Compound, Case, Theory, Remark, "Infrared intensity (per cell, field normal to the surface) [km/mol]"
hydroxylated alpha-Al2O3 (0001) carrying 15.3 × 10¹⁴ bridging OH/cm², "band of the bend of OH bonded to two Al (mixed with the Si-O stretch of O bonded to two Al and Si; the 2nd highest in wavenumber of 3 such; one mode per cell) at the reacting site before the step O-SiMe3* + Al2Me6 → O-Al2Me5* + SiMe4 (earlier: SiMe3(NMe2) binds at O-H and loses NMe2 as HNMe2), 1.4 nm² cell", GGA-PBEsol, not checked against measurements, 29
"clean, 2×1-reconstructed (001) face of silicon", "band of the Si-H stretch of SiH bonded to three Si (one mode per cell) at the reacting site after the step SiHCl3(g) → SiCl3* + H* (at the two atoms of one dimer (bare Si and bare Si)), 2.4 nm² cell", GGA-PBEsol, not checked against measurements; the product may have lower forms, 6.3